Simulation summary

bilayer of WSiGeN4 (N-Si-N-W-N-Ge-N from the bottom) on WSi2N4 sliding from AbBcBbA BaAcAaB to AbBcBbA CbBaBbC stacking, sites labeled bottom to top, uppercase for anions and lowercase for cations, strained to the same lattice parameter / rev-vdW-DF2 (remark: not checked against measurements; this method probably binds layers somewhat too strongly) / interlayer binding energy (in AbBcBbA BaAcAaB stacking): 26.35 meV/Å² / sliding barrier (out of AbBcBbA BaAcAaB stacking): 44.08 meV per unit cell / sliding barrier per area (out of AbBcBbA BaAcAaB stacking): 5.917 meV/Å² / sliding barrier (out of AbBcBbA CbBaBbC stacking): 0.48 meV per unit cell